First-principles data

At the DFT (PBEsol) level, substitutional In on the Al site in CoAl [P63/mmc] (In doping level: 5.56%) shows a near-Fermi-level density of states (DOS, window half-width ≈ 0.4 eV) of 0.878 states/eV per atom, a spin polarization around the Fermi energy of -30.66 %, a total spin moment m_s of the cell of 10.68 μB and a largest on-site spin moment of 0.625 μB.
At the r2SCAN meta-GGA level, C15 TaV2 [Fd-3m] (remark: doubtful) shows a near-Fermi-level density of states (DOS, window half-width ≈ 0.4 eV) of 0.995 states/eV per atom.
At the DFT (PBEsol) level, popovite (Cu5As2O10) shows a near-Fermi-level density of states (DOS, window half-width ≈ 0.4 eV) of 0.336 states/eV per atom, a spin polarization around the Fermi energy of -23.74 % and a largest on-site spin moment of 0.534 μB.
According to DFT (PBEsol), In substituting for Ta in TaMoS3Te [P3m1] (1 in 4) has a near-Fermi-level density of states (DOS, window half-width ≈ 0.4 eV) of 0.271 states/eV per atom.
According to rev-vdW-DF2, neutral interstitial S in NbSSe [P-6m2] (36 atoms per supercell) has a near-Fermi-level density of states (DOS, window half-width ≈ 0.4 eV) of 0.530 states/eV per atom.
At the DFT (PBE) level, HfZrTi2Ge4Si4 [C2] shows a near-Fermi-level density of states (DOS, window half-width ≈ 0.4 eV) of 0.356 states/eV per atom and an energy relative to the composition-weighted average of HfTiGe2Si2 and ZrTiGe2Si2 in their C2 forms of -0.012 meV per atom.
According to r2SCAN meta-GGA, Fe2Pd3Pt3 [Fmm2] has a near-Fermi-level density of states (DOS, window half-width ≈ 0.4 eV) of 0.730 states/eV per atom, a spin polarization around the Fermi energy of -27.38 % and a largest on-site spin moment of 3.467 μB.
At the DFT (PBEsol) level, NiCuO4 [Imma] (remark: doubtful) shows a near-Fermi-level density of states (DOS, window half-width ≈ 0.4 eV) of 0.493 states/eV per atom and a spin polarization around the Fermi energy of 28.66 %.
At the r2SCAN meta-GGA level, HfZrMo4 [F-43m] shows a near-Fermi-level density of states (DOS, window half-width ≈ 0.4 eV) of 0.557 states/eV per atom.
At the DFT-LDA level, Sn2Si3Ge5 [Cm] shows a near-Fermi-level density of states (DOS, window half-width ≈ 0.4 eV) of 0.068 states/eV per atom.
According to DFT (PBE), substitutional Ga on the Al site in Nb3AlC2 [P63/mmc] (Ga doping level: 16.7%) has a near-Fermi-level density of states (DOS, window half-width ≈ 0.4 eV) of 0.295 states/eV per atom.
According to DFT-LDA, MnP-type PtSi has a near-Fermi-level density of states (DOS, window half-width ≈ 0.4 eV) of 0.248 states/eV per atom.
According to DFT (PBEsol), substitutional Sn on the As site in Y2AsBr3 [P4/mmm] (1 out of 4) has a near-Fermi-level density of states (DOS, window half-width ≈ 0.4 eV) of 0.191 states/eV per atom.
At the r2SCAN meta-GGA level, F substituting for C (next to 2 Hf and 4 Ta) in HfTaC2 [P4/mmm] (1 in 16) shows a near-Fermi-level density of states (DOS, window half-width ≈ 0.4 eV) of 0.267 states/eV per atom.
According to MS2, substitutional O on the S site in NbSnS2 [P63/mmc] (O doping level: 25%) has a near-Fermi-level density of states (DOS, window half-width ≈ 0.4 eV) of 0.296 states/eV per atom.
According to DFT (PBE), W2MoN3 [P1] has a near-Fermi-level density of states (DOS, window half-width ≈ 0.4 eV) of 0.545 states/eV per atom.